Task: estimate the HSE result for a Zn-on-Ga substitution in cadmium gallium oxide (#111) (1 out of 8) (remark: doubtful: it includes the strain energy of another functional's geometry).
Answer: substitutional energy 3.91 eV